Calculations on the transition state of the gas-phase protolysis WH(O)F3 + H2 → WH2(O)F2 + HF (singlet path) with ωB97X-V yield a H-F distance (forming bond) of 1.25 Å and a H-F Mayer bond order (forming bond) of 0.33.

Calculations on the reaction of Pt(NH2)3F3 with NH3 to form Pt(NH2)4F2 and HF in the gas phase with ωB97X-D3(BJ) yield a H-F distance (new bond in the second product) of 0.93 Å and a H-F Mayer bond order (new bond in the second product) of 0.97.

With ωB97X-D3(BJ), we obtain for the product complex of the gas-phase protolysis GaHF2 + H2 → GaH2F + HF (singlet) a H-F distance (bond that the reaction forms) of 0.98 Å and a H-F Mayer bond order (bond that the reaction forms) of 0.81.

With ωB97X-D3(BJ), we obtain for the pre-reactive complex for the protonolysis reaction Ti(CH3O)F3 + CH3OH → Ti(CH3O)2F2 + HF in the gas phase (multiplicity: singlet) a H-F distance (bond that the reaction forms) of 2.47 Å and a H-F Mayer bond order (bond that the reaction forms) of 0.00.

Calculations on the transition state for the gas-phase protolysis reaction Pt(CH3O)F5 + CH3OH → Pt(CH3O)2F4 + HF (triplet-state reaction, step 2 out of 2) with ωB97X-D3(BJ) yield a H-F distance (bond that the reaction forms) of 0.97 Å and a H-F Mayer bond order (bond that the reaction forms) of 0.83.

Calculations on the pre-reactive complex for the protonolysis reaction TiH2F2 + H2 → TiH3F + HF in the gas phase (multiplicity: singlet) with ωB97X-D3(BJ) yield a H-F distance (bond that the reaction forms) of 2.68 Å and a H-F Mayer bond order (bond that the reaction forms) of 0.00.

With ωB97X-D3(BJ), we obtain for the RC for the gas-phase protolysis RuOF4 + HN(CH3)2 → RuO(N(CH3)2)F3 + HF (multiplicity: singlet) a H-F distance (bond that the reaction forms) of 2.05 Å and a H-F Mayer bond order (bond that the reaction forms) of 0.02.

Calculations on the saddle point for the gas-phase WOCl4 + HF → W(OH)Cl4F addition (on the singlet potential energy surface) with ωB97X-D3(BJ) yield a H-F distance (breaking bond) of 1.22 Å, a H-F Mayer bond order (breaking bond) of 0.40, a W-F distance (forming bond) of 2.15 Å, a W-F Mayer bond order (forming bond) of 0.49, a H-O distance (forming bond) of 1.18 Å and a H-O Mayer bond order (forming bond) of 0.51.